{"formula": "InMgPd2", "sg": "P4/mmm", "xc": "r²SCAN", "density [g/cm³]": 8.783, "mean distance to the nearest neighbour [Å]": 2.786, "mean distance from Pd to its 12 nearest neighbours [Å]": 2.918, "mean distance from Mg to its 12 nearest neighbours [Å]": 2.918}
{"formula": "GaPt2Ti", "sg": "Pmmn", "case": "neutral v_Ga, 32-atom simulation cell, with respect to the elemental phases", "xc": "HSE06", "remark": "doubtful: it includes the strain energy of another functional's geometry", "formation energy [eV]": 1.47}
{"formula": "AlFeSi", "sg": "I4mm", "case": "neutral Fe_Al, supercell of 27 atoms", "xc": "HSE06", "density of states within about 0.4 eV of the Fermi level [states/eV per atom]": 0.127, "spin polarisation near the Fermi level [%]": 6.55, "net spin moment of the cell [μB]": 10, "largest spin moment on one atom [μB]": 2.402}
{"formula": "La3Pt2NiIn3", "sg": "P-62m", "case": "(10-10) surface, 19.7 Å film", "xc": "HSE06", "theoretical band gap [eV]": 0.00}
{"formula": "Al8CuIrPt2", "sg": "C222", "case": "neutral v_Pt (next to 8 Al and 2 Ir), 36-atom simulation cell, with respect to the elemental phases", "xc": "r²SCAN", "formation energy [eV]": 2.03}
{"formula": "As2CuPtSr", "sg": "P4/nmm", "xc": "PBEsol", "formation energy [eV/atom]": -0.70}
{"formula": "BaCa3Pd8", "sg": "P3m1", "case": "Y_Ca (next to 4 Ca and 12 Pd), 1/9 substitution", "xc": "PBEsol", "density of states within about 0.4 eV of the Fermi level [states/eV per atom]": 0.426}
{"formula": "Ba5Sr4(100) surface", "sg": "I4/mmm", "case": "14.3 Å thick", "xc": "r²SCAN", "mean distance to the nearest neighbour [Å]": 4.270, "distance between the film's outermost nuclei [Å]": 12.48, "shortest distance between two atoms [Å]": 4.212}
{"formula": "Ca2GaNi3Si4", "sg": "P-4m2", "case": "Sr_Ca, 1/8 substitution", "xc": "PBEsol", "substitution energy [eV]": 0.42}
{"formula": "Ag3AuNi6Sn2", "sg": "P3m1", "xc": "PBEsol", "elastic constant C44 [GPa]": 37.13, "highest zone-centre vibration of the computed cell [cm⁻¹]": 300.0, "Poisson's ratio (Hill average)": 0.344, "longitudinal speed of sound in a polycrystal [km/s]": 4.477, "transverse speed of sound in a polycrystal [km/s]": 2.183, "elastic Debye temperature [K]": 292.5}
{"formula": "Mn2Fe5Co", "sg": "P3m1", "xc": "PBEsol", "bulk modulus [GPa]": 319}
{"formula": "AlCoCu3(110) surface", "sg": "I4mm", "case": "5.6 Å thick", "xc": "PBEsol", "surface energy [J/m2]": 1.74}